{"compound": "SiF(OH) insertion into H3Si-NH2", "method": "OrbMol (a learned potential, on PBE0 structures)", "binding energy of the pre-reaction complex [kJ mol⁻¹]": 31.23, "insertion barrier ΔE‡ [kJ mol⁻¹]": 38.76, "energy of reaction [kJ mol⁻¹]": -135.30}
{"compound": "AlH insertion into H3Ge-OH", "method": "ωB97M-V (Psi4)", "binding energy of the pre-reaction complex [kJ mol⁻¹]": 57.22, "insertion barrier ΔE‡ [kJ mol⁻¹]": -26.56, "energy of reaction [kJ mol⁻¹]": -250.83}
{"compound": "InH insertion into H3Si-SH", "method": "CCSD(T) (Psi4, basis: jun-cc-pV(T+d)Z)", "binding energy of the pre-reaction complex [kJ mol⁻¹]": 15.90, "insertion barrier ΔE‡ [kJ mol⁻¹]": 80.32, "energy of reaction [kJ mol⁻¹]": -64.90}
{"compound": "AlF insertion into H3Si-NH2", "method": "OrbMol (a learned potential, on PBE0 structures)", "binding energy of the pre-reaction complex [kJ mol⁻¹]": 27.54, "insertion barrier ΔE‡ [kJ mol⁻¹]": 84.81, "energy of reaction [kJ mol⁻¹]": -95.95}